TiSi2(131) surface step CH2N(ad) → HCN(ad) + H(ad) (Strukturbericht C54, Si/Ti-terminated, cell edges a < b < c); optB88-vdW//rev-vdW-DF2 (remark: the same calculation in rev-vdW-DF2 missed its lab check); activation barrier from the adsorbed reactant: 1.20 eV
the reaction CH4* → CH3* + H* on Rh(111) precovered with 4.0 CH per nm², 1.01 nm² cell; RPBE//rev-vdW-DF2; activation barrier from the adsorbed reactant: 0.92 eV; reverse activation barrier from the separately adsorbed products: 0.50 eV; energy of the transition state relative to the gas-phase reactant: 1.02 eV; energy of the transition state less that on the clean surface, both relative to the gas: -0.01 eV
SiH3CH3* → CH3* + SiH3* on Mo(110); rev-vdW-DF2 (remark: this method missed its lab check; it probably has a faster way to split); activation barrier from the adsorbed reactant: 0.50 eV; energy of the transition state relative to the gas-phase reactant: -1.53 eV
reaction Ru(dmbd)(CO)2* → Ru(dmbd)(CO)* + CO* on Ru(10-11), dmbd: 2,3-dimethylbutadiene; r2SCAN+rVV10//rev-vdW-DF2 (remark: the same calculation in rev-vdW-DF2 missed its lab check); activation barrier from the adsorbed reactant: 0.33 eV